Computed values

| Compound | Symmetry | Case | Method | Remark | Result |
|---|---|---|---|---|---|
| NiSi2 | Pnnm | - | vdW-DF-C09 | - | average DOS within approximately ±0.4 eV of the Fermi level 0.320 states/eV per atom |
| LuPt<sub>2</sub>Ge<sub>2</sub> | I4/mmm | - | HSE06 hybrid DFT | - | average DOS within approximately ±0.4 eV of the Fermi level 0.390 states/eV per atom |
| Hf6MnAsP | P-6 | spins ferromagnetic | DFT (PBEsol) | - | average DOS within approximately ±0.4 eV of the Fermi level 0.804 states/eV per atom; spin polarization near the Fermi level 0.10 % |
| Pt<sub>3</sub>In<sub>7</sub> | Im-3m | - | r2SCAN meta-GGA | doubtful | average DOS within approximately ±0.4 eV of the Fermi level 0.271 states/eV per atom |